* gaseous CrI, name: chromium monoiodide: binary-encounter-Bethe (BEB) theory on Hartree-Fock orbitals with an ωB97M-V threshold (remark: not checked against measurements; its ionization threshold is unsure) total electron impact ionisation cross-section at 8 eV 0.00773 Å², total electron impact ionisation cross-section at 10 eV 0.953 Å², total electron impact ionisation cross-section at 12 eV 2.41 Å², total electron impact ionisation cross-section at 15 eV 4.42 Å²
* gaseous IrCp(thf), name: (cyclopentadienyl)(tetrahydrofuran)iridium: binary-encounter-Bethe (BEB) theory on G0W0 levels//ωB97X-D3(BJ) (remark: not checked against measurements; a ground state's spin is unsure) total electron impact ionisation cross-section at 8 eV 1.80 Å², total electron impact ionisation cross-section at 10 eV 4.08 Å², total electron impact ionisation cross-section at 12 eV 6.41 Å², total electron impact ionisation cross-section at 15 eV 10.5 Å², total electron impact ionisation cross-section at 20 eV 17.7 Å², total electron impact ionisation cross-section at 30 eV 27.7 Å²
* gaseous OsMe4, name: tetramethylosmium: binary-encounter-Bethe (BEB) theory on G0W0 levels//ωB97X-D3(BJ) (remark: not checked against measurements) total electron impact ionisation cross-section at 8 eV 0.322 Å², total electron impact ionisation cross-section at 10 eV 1.16 Å², total electron impact ionisation cross-section at 12 eV 2.31 Å², total electron impact ionisation cross-section at 15 eV 4.96 Å², total electron impact ionisation cross-section at 20 eV 10.1 Å², total electron impact ionisation cross-section at 30 eV 16.6 Å²
* gaseous Ir(MeCp)(C2H4)2, name: bis(ethylene)(methylcyclopentadienyl)iridium: binary-encounter-Bethe (BEB) theory on G0W0 levels//ωB97X-D3(BJ) (remark: not checked against measurements) total electron impact ionisation cross-section at 8 eV 0.179 Å², total electron impact ionisation cross-section at 10 eV 1.66 Å², total electron impact ionisation cross-section at 12 eV 3.86 Å², total electron impact ionisation cross-section at 15 eV 7.97 Å², total electron impact ionisation cross-section at 20 eV 15.6 Å², total electron impact ionisation cross-section at 30 eV 26.2 Å²
* gaseous Si(NEtMe)(OMe)2, name: (ethylmethylamido)dimethoxosilicon: binary-encounter-Bethe (BEB) theory on G0W0 levels//ωB97X-D3(BJ) (remark: not checked against measurements) total electron impact ionisation cross-section at 8 eV 0.0670 Å², total electron impact ionisation cross-section at 10 eV 0.463 Å², total electron impact ionisation cross-section at 12 eV 1.16 Å², total electron impact ionisation cross-section at 15 eV 3.27 Å², total electron impact ionisation cross-section at 20 eV 8.36 Å², total electron impact ionisation cross-section at 30 eV 16.1 Å²
* gaseous Ge(MeCp)2, name: bis(methylcyclopentadienyl)germanium: binary-encounter-Bethe (BEB) theory on Hartree-Fock orbitals with an ωB97M-V threshold (remark: not checked against measurements) total electron impact ionisation cross-section at 8 eV 0.117 Å², total electron impact ionisation cross-section at 10 eV 1.48 Å², total electron impact ionisation cross-section at 12 eV 3.54 Å², total electron impact ionisation cross-section at 15 eV 6.51 Å², total electron impact ionisation cross-section at 20 eV 12.8 Å², total electron impact ionisation cross-section at 30 eV 22.2 Å²
* gaseous Ga(tBu), name: (tert-butyl)gallium: binary-encounter-Bethe (BEB) theory on G0W0 levels//ωB97X-D3(BJ) (remark: not checked against measurements) total electron impact ionisation cross-section at 8 eV 0.213 Å², total electron impact ionisation cross-section at 10 eV 0.805 Å², total electron impact ionisation cross-section at 12 eV 1.41 Å², total electron impact ionisation cross-section at 15 eV 3.18 Å², total electron impact ionisation cross-section at 20 eV 6.79 Å², total electron impact ionisation cross-section at 30 eV 11.6 Å²
* gaseous Ru(CO)3(tBu-dad), name: tricarbonyl(1,4-di-tert-butyl-1,4-diazabutadiene)ruthenium: binary-encounter-Bethe (BEB) theory on G0W0 levels//ωB97X-D3(BJ) (remark: not checked against measurements) total electron impact ionisation cross-section at 8 eV 0.574 Å², total electron impact ionisation cross-section at 10 eV 1.64 Å², total electron impact ionisation cross-section at 12 eV 3.24 Å², total electron impact ionisation cross-section at 15 eV 7.42 Å², total electron impact ionisation cross-section at 20 eV 17.6 Å², total electron impact ionisation cross-section at 30 eV 32.7 Å²
* gaseous SiMe2(nBu), name: butyldimethylsilicon: binary-encounter-Bethe (BEB) theory on G0W0 levels//ωB97X-D3(BJ) (remark: not checked against measurements) total electron impact ionisation cross-section at 8 eV 0.117 Å², total electron impact ionisation cross-section at 10 eV 0.496 Å², total electron impact ionisation cross-section at 12 eV 1.16 Å², total electron impact ionisation cross-section at 15 eV 3.49 Å², total electron impact ionisation cross-section at 20 eV 8.79 Å², total electron impact ionisation cross-section at 30 eV 16.1 Å²
* gaseous Sn(NMe2)4, name: tetrakis(dimethylamido)tin (TDMASn): binary-encounter-Bethe (BEB) theory on G0W0 levels//ωB97X-D3(BJ) (remark: not checked against measurements) total electron impact ionisation cross-section at 8 eV 0.0191 Å², total electron impact ionisation cross-section at 10 eV 1.16 Å², total electron impact ionisation cross-section at 12 eV 2.70 Å², total electron impact ionisation cross-section at 15 eV 6.29 Å², total electron impact ionisation cross-section at 20 eV 14.9 Å², total electron impact ionisation cross-section at 30 eV 27.3 Å²
* gaseous MoCp(allyl)(CO), name: (allyl)(carbonyl)(cyclopentadienyl)molybdenum: binary-encounter-Bethe (BEB) theory on G0W0 levels//ωB97X-D3(BJ) (remark: not checked against measurements; a ground state's spin is unsure) total electron impact ionisation cross-section at 8 eV 0.456 Å², total electron impact ionisation cross-section at 10 eV 1.76 Å², total electron impact ionisation cross-section at 12 eV 3.71 Å², total electron impact ionisation cross-section at 15 eV 7.07 Å², total electron impact ionisation cross-section at 20 eV 13.5 Å², total electron impact ionisation cross-section at 30 eV 22.5 Å²
* gaseous PdCp(NH2), name: amido(cyclopentadienyl)palladium: binary-encounter-Bethe (BEB) theory on G0W0 levels//ωB97X-D3(BJ) (remark: not checked against measurements) total electron impact ionisation cross-section at 8 eV 0.0893 Å², total electron impact ionisation cross-section at 10 eV 0.944 Å², total electron impact ionisation cross-section at 12 eV 2.39 Å², total electron impact ionisation cross-section at 15 eV 4.97 Å², total electron impact ionisation cross-section at 20 eV 9.56 Å², total electron impact ionisation cross-section at 30 eV 16.0 Å²
* gaseous In(iPr)2, name: diisopropylindium: binary-encounter-Bethe (BEB) theory on G0W0 levels//ωB97X-D3(BJ) (remark: not checked against measurements) total electron impact ionisation cross-section at 8 eV 0.325 Å², total electron impact ionisation cross-section at 10 eV 1.12 Å², total electron impact ionisation cross-section at 12 eV 1.97 Å², total electron impact ionisation cross-section at 15 eV 4.55 Å², total electron impact ionisation cross-section at 20 eV 9.78 Å², total electron impact ionisation cross-section at 30 eV 17.1 Å²
* gaseous Ni(CO)3(NMe3), name: tricarbonyl(trimethylamine)nickel: binary-encounter-Bethe (BEB) theory on G0W0 levels//ωB97X-D3(BJ) (remark: not checked against measurements) total electron impact ionisation cross-section at 8 eV 0.119 Å², total electron impact ionisation cross-section at 10 eV 0.723 Å², total electron impact ionisation cross-section at 12 eV 1.42 Å², total electron impact ionisation cross-section at 15 eV 2.69 Å², total electron impact ionisation cross-section at 20 eV 7.20 Å², total electron impact ionisation cross-section at 30 eV 14.8 Å²
* gaseous Rh(C5Me5)(C2H4), name: (ethylene)(pentamethylcyclopentadienyl)rhodium: binary-encounter-Bethe (BEB) theory on G0W0 levels//ωB97X-D3(BJ) (remark: not checked against measurements) total electron impact ionisation cross-section at 8 eV 0.640 Å², total electron impact ionisation cross-section at 10 eV 2.39 Å², total electron impact ionisation cross-section at 12 eV 4.54 Å², total electron impact ionisation cross-section at 15 eV 9.00 Å², total electron impact ionisation cross-section at 20 eV 18.0 Å², total electron impact ionisation cross-section at 30 eV 30.5 Å²
* gaseous Ru(PhEt), name: (ethylbenzene)ruthenium: binary-encounter-Bethe (BEB) theory on Hartree-Fock orbitals with an ωB97M-V threshold (remark: not checked against measurements) total electron impact ionisation cross-section at 8 eV 1.04 Å², total electron impact ionisation cross-section at 10 eV 2.33 Å², total electron impact ionisation cross-section at 12 eV 3.90 Å², total electron impact ionisation cross-section at 15 eV 6.64 Å²
* gaseous TeEt2, name: diethyltellurium: binary-encounter-Bethe (BEB) theory on G0W0 levels//ωB97X-D3(BJ) (remark: not checked against measurements) total electron impact ionisation cross-section at 8 eV 0.170 Å², total electron impact ionisation cross-section at 10 eV 1.00 Å², total electron impact ionisation cross-section at 12 eV 2.19 Å², total electron impact ionisation cross-section at 15 eV 4.38 Å², total electron impact ionisation cross-section at 20 eV 8.56 Å², total electron impact ionisation cross-section at 30 eV 14.1 Å²
* gaseous ScS, name: scandium monosulfide: binary-encounter-Bethe (BEB) theory on G0W0 levels//ωB97X-D3(BJ) (remark: not checked against measurements) total electron impact ionisation cross-section at 8 eV 0.258 Å², total electron impact ionisation cross-section at 10 eV 1.37 Å², total electron impact ionisation cross-section at 12 eV 2.94 Å², total electron impact ionisation cross-section at 15 eV 4.83 Å², total electron impact ionisation cross-section at 20 eV 6.95 Å², total electron impact ionisation cross-section at 30 eV 9.13 Å²
* gaseous SnMe3(NEt2), name: (diethylamido)trimethyltin: binary-encounter-Bethe (BEB) theory on G0W0 levels//ωB97X-D3(BJ) (remark: not checked against measurements) total electron impact ionisation cross-section at 8 eV 0.0372 Å², total electron impact ionisation cross-section at 10 eV 0.436 Å², total electron impact ionisation cross-section at 12 eV 1.49 Å², total electron impact ionisation cross-section at 15 eV 4.40 Å², total electron impact ionisation cross-section at 20 eV 11.1 Å², total electron impact ionisation cross-section at 30 eV 20.5 Å²
* gaseous AlMe(NiPr2), name: (diisopropylamido)(methyl)aluminium: binary-encounter-Bethe (BEB) theory on G0W0 levels//ωB97X-D3(BJ) (remark: not checked against measurements) total electron impact ionisation cross-section at 8 eV 0.162 Å², total electron impact ionisation cross-section at 10 eV 0.895 Å², total electron impact ionisation cross-section at 12 eV 1.80 Å², total electron impact ionisation cross-section at 15 eV 4.69 Å², total electron impact ionisation cross-section at 20 eV 11.0 Å², total electron impact ionisation cross-section at 30 eV 19.6 Å²
* gaseous TaCl(OEt), name: chloro(ethoxo)tantalum: binary-encounter-Bethe (BEB) theory on G0W0 levels//ωB97X-D3(BJ) (remark: not checked against measurements; a ground state's spin is unsure; spin-contaminated) total electron impact ionisation cross-section at 8 eV 0.234 Å², total electron impact ionisation cross-section at 10 eV 1.15 Å², total electron impact ionisation cross-section at 12 eV 2.02 Å², total electron impact ionisation cross-section at 15 eV 4.18 Å², total electron impact ionisation cross-section at 20 eV 7.87 Å², total electron impact ionisation cross-section at 30 eV 12.7 Å²
* gaseous Co(MeCp)(CO)2, name: dicarbonyl(methylcyclopentadienyl)cobalt: binary-encounter-Bethe (BEB) theory on G0W0 levels//ωB97X-D3(BJ) (remark: not checked against measurements) total electron impact ionisation cross-section at 8 eV 0.108 Å², total electron impact ionisation cross-section at 10 eV 0.688 Å², total electron impact ionisation cross-section at 12 eV 1.58 Å², total electron impact ionisation cross-section at 15 eV 3.31 Å², total electron impact ionisation cross-section at 20 eV 7.90 Å², total electron impact ionisation cross-section at 30 eV 15.3 Å²
* gaseous Cu(nacnac)(CO), name: carbonyl(N,N'-dimethyl-2,4-pentanediiminato)copper: binary-encounter-Bethe (BEB) theory on G0W0 levels//ωB97X-D3(BJ) (remark: not checked against measurements) total electron impact ionisation cross-section at 8 eV 0.303 Å², total electron impact ionisation cross-section at 10 eV 1.12 Å², total electron impact ionisation cross-section at 12 eV 2.25 Å², total electron impact ionisation cross-section at 15 eV 4.68 Å², total electron impact ionisation cross-section at 20 eV 10.6 Å², total electron impact ionisation cross-section at 30 eV 19.6 Å²
* gaseous Zn(NiPr2), name: (diisopropylamido)zinc: binary-encounter-Bethe (BEB) theory on G0W0 levels//ωB97X-D3(BJ) (remark: not checked against measurements) total electron impact ionisation cross-section at 8 eV 0.151 Å², total electron impact ionisation cross-section at 10 eV 0.846 Å², total electron impact ionisation cross-section at 12 eV 1.61 Å², total electron impact ionisation cross-section at 15 eV 3.99 Å², total electron impact ionisation cross-section at 20 eV 8.94 Å², total electron impact ionisation cross-section at 30 eV 16.1 Å²
* gaseous AlMe(SiMe3), name: methyl(trimethylsilyl)aluminium: binary-encounter-Bethe (BEB) theory on G0W0 levels//ωB97X-D3(BJ) (remark: not checked against measurements) total electron impact ionisation cross-section at 8 eV 0.329 Å², total electron impact ionisation cross-section at 10 eV 1.08 Å², total electron impact ionisation cross-section at 12 eV 2.20 Å², total electron impact ionisation cross-section at 15 eV 4.73 Å², total electron impact ionisation cross-section at 20 eV 9.90 Å², total electron impact ionisation cross-section at 30 eV 16.4 Å²
* gaseous Cu(NMe2)2, name: bis(dimethylamido)copper: binary-encounter-Bethe (BEB) theory on Hartree-Fock orbitals with an ωB97M-V threshold (remark: not checked against measurements; its ionization threshold is unsure) total electron impact ionisation cross-section at 8 eV 0.194 Å², total electron impact ionisation cross-section at 10 eV 0.664 Å², total electron impact ionisation cross-section at 12 eV 1.33 Å², total electron impact ionisation cross-section at 15 eV 2.80 Å², total electron impact ionisation cross-section at 20 eV 6.39 Å²
* gaseous Mo(OH)4, name: tetrahydroxomolybdenum: binary-encounter-Bethe (BEB) theory on G0W0 levels//ωB97X-D3(BJ) (remark: not checked against measurements) total electron impact ionisation cross-section at 8 eV 0.00147 Å², total electron impact ionisation cross-section at 10 eV 0.229 Å², total electron impact ionisation cross-section at 12 eV 0.540 Å², total electron impact ionisation cross-section at 15 eV 1.93 Å², total electron impact ionisation cross-section at 20 eV 4.68 Å², total electron impact ionisation cross-section at 30 eV 8.63 Å²